Computed values

r²SCAN gives tetragonal HfMg5Sc4 [P4/mmm] a calculated energy gap including spin-orbit interaction of 0.00 eV.
r2SCAN+rVV10 shifted to the HSE06 gap predicts that orthorhombic SiSe2 [Cmc21] has a RI at 589 nm (along a) of 2.64, an index of refraction for b-polarized light (589 nm) of 2.62 and a c-axis refractive index at 589 nm of 2.66.
r²SCAN predicts that orthorhombic NpBaK2O5 [Immm] has an abs(m_spin) on Np (SOC) of 0.93 μ_B.
r²SCAN predicts that hexagonal AlInCa [P-6m2] has a volume per atom of 24.7 Å³/atom.
r²SCAN gives rhombohedral NaMgInS3O12 [R3c] an EFG Vzz (Na) of -0.83 ×10²¹ V/m², an EFG asymmetry parameter η at the Na site of 0.00, a magnitude of the Na quadrupole coupling constant of 2.09 MHz, a frequency of the uppermost Na NQR line of 1.05 MHz, an EFG Vzz (Mg) of -0.127 ×10²¹ V/m² and an EFG asymmetry parameter η at the Mg site of 0.00.
r²SCAN predicts that monoclinic PdCuBaF6 [C2] has a distance to the convex hull of 55 meV atom⁻¹, a cohesion energy of 4.14 eV atom⁻¹ and a density ρ of 4.72 g/cm^3.
r²SCAN predicts that monoclinic V5TaC4 [C2/m] has a formation energy of -0.53 eV atom⁻¹.
HSE06 gives rhombohedral CdK3Rb3Br8 [R-3m] a calculated band gap Eg of 4.63 eV.
r²SCAN gives cubic Ni3MgN [Pm-3m] a bare conduction-electron plasma energy Ep of 3.43 eV, a lowest volume plasmon energy Ep of 7.13 eV, a solar absorptance at zero transmittance of 51 %, a T_lum (film thickness 10 nm) of 40 % and an interband ε2 averaged over 800–2500 nm of 16.
r²SCAN gives orthorhombic Zn2Nd [Imma] an EFG Vzz (Zn) of 2.78 ×10²¹ V/m², an EFG asymmetry parameter η at the Zn site of 0.24, a magnitude of the Zn quadrupole coupling constant of 8.21 MHz and a frequency of the uppermost Zn NQR line of 2.44 MHz.
r²SCAN gives monoclinic W2BiKO8 [C2/c] a dNN(W–O) of 1.78 angstrom, a dNN(Bi–O) of 2.32 angstrom and a dNN(K–O) of 2.86 angstrom.
r²SCAN predicts that tetragonal Rh12MnCr3 [P4/mmm] has a formation energy of -0.17 eV atom⁻¹.